Calculated properties

cubic (zinc-blende) ZnS(110) with H2S adsorbed two-thirds molecularly and one-third dissociatively as SH and H, at one molecule per surface Zn site, band of the bend of SH bonded to three Zn (the higher in wavenumber of 2 such; one mode per cell) at the reacting site before the step S-H* + HfCl4 → S-HfCl3* + HCl, simulation cell of 1.2 nm² by GGA-PBEsol (remark: not checked against measurements) -> IR intensity per cell with the field normal to the surface 0.9 km/mol
zinc-blende GaP [F-43m], Cd on Ga's site next to interstitial H, charge -1, spin 1/2, about C3v symmetry, nucleus: Ga with 4 P at 2.34 to 2.36 Å, 4.89 Å from the atom with the most spin, mean of 3 alike by PBEsol on HSE06 geometries (remark: this charge is never the stable one) -> N↑ − N↓ in the atom's Voronoi cell 0.006 electrons
In3AlAs4 [P-43m], I on As's site, an ordered alloy by HSE06 + a hydrogenic model with r²SCAN's band mass (remark: spin-orbit coupling matters here, and is left out) -> (1+/2+) double donor level above the valence band 1.02 eV, (1+/2+) double donor level below the conduction band 0.02 eV, (0/1+) donor level above the valence band 1.04 eV, (0/1+) donor level below the conduction band 0.00 eV
InGaZnO4 [P2/m], Mg on Zn's site next to W on In's site, Ga and Zn ordered in rows, charge +2, spin 1/2, on the In site with 6 O at a mean 2.19 Å, about C1 symmetry, nucleus: W with 6 O at 1.92 to 2.04 Å, part of the defect and with the most spin by DD-PBE0 on HSE06 geometries (remark: sensitive to the k-mesh) -> N↑ − N↓ in the atom's Voronoi cell 0.761 electrons
Mo_Ti in Ti5Si3(0001) (Si/Ti-terminated, site depth 3.8 Å) by rev-vdW-DF2 -> perpendicular height of molybdenum measured from the outermost atoms of the clean surface -3.84 Å, deviation of the molybdenum atom from the regular lattice position 0.01 Å, shortest Mo–Ti distance 2.54 Å, shortest Mo–Si distance 2.59 Å, Bader charge on Mo -0.10 e, largest shift in a host atom's position 0.05 Å
Mg at the Rh(111)/β-Si3N4(0001) coincidence interface, 1 solute per 1.56 nm², 25:3 surface unit cell match, twist angle 30°, Si3N4 strain 2% and 2% by r2SCAN meta-GGA (remark: not checked against measurements; an idealized interface, with no sites tried inside the Si3N4; the host has moments that may be an artifact; the fracture surfaces are metastable; includes a transfer of charge that parted faces wouldn't have) -> ΔE_seg (free surface) for a solute moving from a bulk Rh substitutional site onto the Si3N4 fracture surface, negative if bound -0.96 eV
reaction Rh(acac)(cod)* → Rh(acac)* + cod* on Rh(211) precovered with 11.2 B per nm², 1.78 nm² cell, acac: acetylacetonate, cod: 1,5-cyclooctadiene by harmonic transition-state theory on optB88-vdW//rev-vdW-DF2 (remark: the same calculation in rev-vdW-DF2 missed its lab check on clean surfaces' barriers; the surface itself rearranges; the barrier may be far too high, as the path may not begin at the reactant's lowest pose; DFT didn't follow the whole path; may be too fast, as any rise to the separated fragments isn't counted) -> log10 k_fwd (s⁻¹) at 200 °C 4.9, log10 k_fwd (s⁻¹) at 300 °C 6.4, log10 k_fwd (s⁻¹) at 400 °C 7.5
Al(CH3)2/Al3Sc(111) (Al/Sc termination, Cp precoverage 3.0 nm⁻²), A = 2.03 nm² by rev-vdW-DF2 (remark: the surface itself rearranges; may include a further rebuilding of the surface) -> net charge of the adsorbed species by Bader analysis -0.19 e, adsorption-induced work function change 0.03 eV, highest unscaled harmonic adsorbate frequency ω_max 3063 1/cm
amorphous InGaO_x (In/Ga = 2/1), In atom (bonded to 6 O; 2.62 Å from the defect) at interstitial H (charge +1; as a hydroxyl; nearest metals Ga at 2.4 Å, In at 2.6 Å, Ga at 2.8 Å, Ga at 2.9 Å and In at 3.0 Å) by LAK on r²SCAN geometries (remark: such values missed their lab check, which had only other elements; a learned potential made the glass) -> C_Q (e²qQ/h) of ¹¹⁵In -106 MHz
diamond cubic silicon, Sn–Te complex (Sn_Si–Te_Si), charge +1, spin 1/2, about C3v symmetry, nucleus: Si with 4 Si at 2.35 to 2.36 Å, 5.74 Å from the atom with the most spin, mean of 3 alike by DD-PBE0 on HSE06 geometries (remark: probably depends on the cell's size; the isotropic part lacks core polarization) -> ²⁹Si Fermi contact term -18.1 MHz, axial component b of the ²⁹Si hyperfine tensor (A∥ = a + 2b) -0.24 MHz
the reaction HI* → H* + I* on Al/Ir-terminated IrAl(110) precovered with 4.9 I per nm², 1.02 nm² cell by optB88-vdW//rev-vdW-DF2 (remark: not checked against measurements) -> energy of reaction with all species adsorbed separately -1.04 eV
baddeleyite-type hafnium oxide, Sn–O complex (Sn_Hf–O_i), spin-1/2 center with charge +1 and roughly C1 symmetry by r²SCAN on HSE06 geometries -> N↑ − N↓ summed over all Hf atoms -0.02 electrons, N↑ − N↓ summed over all O atoms 1.02 electrons, N↑ − N↓ summed over all Sn atoms 0.00 electrons
Cu [Fm-3m], adsorbed atomic P on the (111) surface, unreconstructed, with the A step (close-packed, with a square microfacet), on the vicinal (557) surface with terraces 12.4 Å wide, one P per 7.6 Å of step, with P in the terrace's middle, in an hcp hollow, bonded to 3 Cu of the terrace by RPBE on rescaled PBEsol geometries (remark: not checked against measurements) -> energy relative to the most stable terrace site 0.07 eV
4H-silicon carbide [No. 186], Cu-on-Si substitution, 4H polytype, silicon h site, -2 charge state with 1 unpaired spin, defect density 1e20 cm⁻³, without electron-phonon scattering by PBEsol (partly with r²SCAN force constants) + T-matrix and Boltzmann transport (remark: the same calculation in r2SCAN missed its lab check on dopants that give free carriers; the defect's scattering is probably a little low; leaves out scattering by the defect's spin or reorientation; rough, as its electronic state depends on the k-points; sensitive to a small gap between the defect's levels) -> phonon thermal conductivity normal to the c-axis at 300 K 144 W/m-K, lattice thermal conductivity along the c axis at 300 K 134 W/m-K
Aurivillius-phase strontium bismuth tantalate [No. 36], B-on-Sr substitution by HSE06 hybrid DFT -> nearest-neighbour B–O distance, charge state +1 1.36 Å, B displacement from the ideal lattice site, charge state +1 1.61 Å
MoCl4* → MoCl3* + Cl* on H-precovered, Si-terminated tetragonal MoSi2(112) (7.3 H/nm²), A = 1.24 nm² by harmonic transition-state theory on r²SCAN+rVV10//rev-vdW-DF2 (remark: the same calculation in rev-vdW-DF2 missed its lab check on clean surfaces' barriers; the layer rearranges into a higher form than its reference, and a lower one may exist; may be too fast, as any rise to the separated fragments isn't counted) -> log10 k_fwd (s⁻¹) at 200 °C 10.2, log10 k_fwd (s⁻¹) at 300 °C 10.7, log10 k_fwd (s⁻¹) at 400 °C 11.1, log₁₀ of the reaction probability per gas-surface collision at 300 °C, without blocking by the layer 0.0